DFT results

* a-TiNbTaOx (Ti:Nb:Ta = 51:32:17): r2SCAN+rVV10 (remark: a learned potential made the glass) mass density ρm 4.87 g/cc
* amorphous As22Te49S29: r2SCAN+rVV10 (remark: a learned potential made the glass; this method failed its lab check; its conductivities tend to be low) kAF (T = 300 K) 0.140 W/m·K, thermal diffusivity a (T = 300 K) 0.112 mm²/s